The neutral chlorine vacancy in Rb$_2$ZrClBr$_5$ (space group No. 107) (periodic cell with 36 atoms) was studied in r²SCAN, where its total magnetic moment per cell equals 1 μ_B and its largest local spin magnetic moment μ$_{spin}$ equals 0.388 μ_B.
Carbon substituting for nitrogen (site 1 of 7) in Ga$_2$Al$_5$N$_7$ (space group No. 160) (4.76% C-doped) was studied in PBEsol (remark: doubtful), where its total magnetic moment per cell equals 0.985 μ_B and its largest local spin magnetic moment μ$_{spin}$ equals 0.255 μ_B.
Within r2SCAN+rVV10, molybdenum substituting for silicon in BaSiP$_2$O$_8$ (space group No. 12) (substituted fraction x = 1/4) is found to have a total magnetic moment per cell of 2 μ_B and a largest local spin magnetic moment μ$_{spin}$ of 1.018 μ_B.
Aluminum substituting for lead (site 1 of 2) in Pb$_2$HfSnO$_6$ (space group No. 146) (substituted fraction x = 1/6) was studied in PBEsol+SOC, where its total magnetic moment per cell equals 0.996 μ_B, its largest local spin magnetic moment μ$_{spin}$ equals 0.283 μ_B and its maximum absolute m$_{orb}$ over all atomic sites equals 0.001 μ_B.
Phosphorus substituting for sulfur (next to 1 Hf and 2 Sn) in a sheet of HfSnS$_4$ (6.25% P-doped) was studied in PBEsol, where its total magnetic moment per cell equals 1 μ_B and its largest local spin magnetic moment μ$_{spin}$ equals 0.445 μ_B.
A substitutional iridium dopant in hcp Ni (space group No. 194) (substituted fraction x = 1/36) was studied in r²SCAN (remark: doubtful), where its total magnetic moment per cell equals 25.14 μ_B.
Antimony substituting for copper in SrCu$_2$B$_2$O$_6$ (space group No. 140) (substituted fraction x = 1/8) was studied in PBEsol (remark: not the ground state; doubtful: two programs disagree under PBEsol), where its total magnetic moment per cell equals 6 μ_B and its largest local spin magnetic moment μ$_{spin}$ equals 0.564 μ_B.
Within HSE06, tin substituting for antimony (site 3 of 3) in In$_2$Al$_4$As$_3$Sb$_3$ (space group No. 156) (substituted fraction x = 1/12) (remark: doubtful) is found to have a total magnetic moment per cell of 0.000 μ_B and a largest local spin magnetic moment μ$_{spin}$ of 0.000 μ_B.
A neutral interstitial lithium atom in Ga$_5$Al$_2$P$_7$ (space group No. 160) (periodic cell with 42 atoms) was studied in HSE06 (remark: doubtful), where its total magnetic moment per cell equals 0.500 μ_B and its largest local spin magnetic moment μ$_{spin}$ equals 0.011 μ_B.
Tantalum substituting for molybdenum (site 2 of 2) in Mo$_3$VS$_6$Se$_2$ (space group No. 187) (substituted fraction x = 1/9) was studied in r2SCAN+rVV10 (remark: doubtful: the moment doesn't fit the electron count, so bands are partly filled on this k-mesh), where its total magnetic moment per cell equals 2.978 μ_B and its largest local spin magnetic moment μ$_{spin}$ equals 1.037 μ_B.
Neutral copper at an interstitial site (Cuᵢ) in US₂O₉ (space group P1̄, no. 2) (24-atom supercell) was studied in PBEsol+U, where its total magnetic moment per cell equals 1 μ_B and its largest local spin magnetic moment μ$_{spin}$ equals 1.049 μ_B.
Within AM05, cesium substituting for barium in Ba$_3$Cr$_2$S$_6$ (space group No. 167) (substituted fraction x = 1/12) (remark: not the ground state) is found to have a total magnetic moment per cell of 23 μ_B and a largest local spin magnetic moment μ$_{spin}$ of 2.919 μ_B.
Sb substituting for S in KNa2PO3S (space group Cm) (1 in 4) was studied in PBEsol, where its total magnetic moment per cell equals 1 μ_B and its largest local spin magnetic moment μ$_{spin}$ equals 0.281 μ_B.
Within r2SCAN+rVV10, the neutral titanium vacancy in TiMnIrGe (space group No. 216) (periodic cell with 32 atoms) (remark: doubtful: the moment doesn't fit the electron count, so bands are partly filled on this k-mesh) is found to have a total magnetic moment per cell of 4.222 μ_B and a largest local spin magnetic moment μ$_{spin}$ of 1.782 μ_B.
Within AM05, Ru substituting for Zn in ZnO (space group F-43m) (1 in 16) (remark: doubtful: the moment doesn't fit the electron count, so bands are partly filled on this k-mesh) is found to have a total magnetic moment per cell of 4.405 μ_B and a largest local spin magnetic moment μ$_{spin}$ of 3.210 μ_B.
Within r2SCAN+rVV10, iron substituting for molybdenum in wolframite-type NiMoO$_4$ (substituted fraction x = 1/4) (remark: not the ground state) is found to have a total magnetic moment per cell of 10 μ_B and a largest local spin magnetic moment μ$_{spin}$ of 2.539 μ_B.